Calculated properties

[LDA] gallium aluminum arsenide (Ga6AlAs7) [R3m, no. 160], uniaxially strained by -3% along [1-100]: computed smallest direct gap = 0.448 eV